Calculated properties

| Crystal | Space group | System | Theory | Remark | Result | measured |
|---|---|---|---|---|---|---|
| WNbTe₄ | P6̄m2 | neutral native niobium interstitial, 24-atom cell, from the pure elements | PET-OMAD-S (machine-learned potential) | doubtful: it includes the strain energy of another functional's geometry | energy of formation 1.39 eV | - |
| ferroelectric lithium niobate | - | neutral lithium-site vacancy, 40-atom cell, from the pure elements | MACE-MPA-0 (machine-learned potential) | - | energy of formation 4.47 eV | - |
| SnTi₂ZrTe₈ | P2/m | neutral tellurium-site vacancy (next to 2 Ti and 1 Zr), 24-atom cell | PBE+D3(BJ) | - | average displacement of first-nearest-neighbor atoms away from the defect site 0.415 Å; max. displacement of host atoms 0.448 Å | - |
| TlAgTe | Pnma | - | HSE06@PBE | - | calculated E_g 1.13 eV | - |
| Al₂In | P3̄m1 | (101̄0) facet, 8.0 Å film | PBE+D3(BJ) | doubtful: it includes the strain energy of another functional's geometry | surface energy per unit area 0.77 J/m^2 | - |
| Ni₃W₄ | Fmm2 | - | DFT-PBE | - | cell parameter a 3.381 Å; lattice parameter b 4.141 Å; length of lattice vector c 27.94 Å | - |
| ScYN₂ | P4/mmm | (110) facet, 7.1 Å film | r2SCAN+rVV10 | - | CBM depth below vacuum 2.82 eV | - |
| Ga3PAsSb | P3m1 | - | DFT-PBEsol | without LO-TO splitting | highest-frequency Γ mode without LO–TO splitting 342 cm^-1 | - |
| chalcopyrite silver gallium telluride | - | - | PBE0 | - | calculated largest E_g near the Fermi energy 1.927 eV; calculated occupied-unoccupied gap 1.927 eV | band gap = 1.31 eV (chalcopyrite, 300 K, direct) |
| Ge4STeSe2 | Pm | - | r2SCAN+rVV10 | - | formation energy -0.17 eV per atom | - |
| NbCo2SbS2 | Pmn21 | - | DFT-PBEsol | - | cell parameter a 3.625 Å; lattice parameter b 9.299 Å; length of lattice vector c 5.658 Å; mass density 6.907 g/cm^3; nearest-neighbor distance averaged over all atoms 2.309 Å; shortest nearest-neighbor distance 2.264 Å | - |
| HfNi4As2 | - | (001) film, about 8 Å thick (on the ordered crystal's own axes) | r2SCAN+rVV10 | - | workfunction 4.70 eV | - |